DFT results

compound, space group, system, method, result
bixbyite In₂O₃, Ia3̄, "point defect Cu_{In}, charge 0, spin 1, on the In site with 6 O at a mean 2.18 Å, about S6 symmetry, nucleus: In with 6 O at 2.13 to 2.22 Å, 3.3 Å from the atom with the most spin, mean of 6 alike", r2SCAN on HSE06 geometries, CQ(¹¹⁵In) 115 MHz; ∫(ρ↑ − ρ↓) dV over the atom's Voronoi cell -0.002 electrons
monoclinic GaInO₄Zn, P2/m, "point defect Os_{Ga}, Ga and Zn ordered in rows, charge +2, spin 1/2, about Cs symmetry, nucleus: In with 6 O at 2.15 to 2.28 Å, 3.72 Å from the atom with the most spin", HSE06 hybrid DFT, CQ(¹¹⁵In) 202 MHz; EFG asymmetry (Vxx − Vyy)/Vzz 0.51; ∫(ρ↑ − ρ↓) dV over the atom's Voronoi cell 0.000 electrons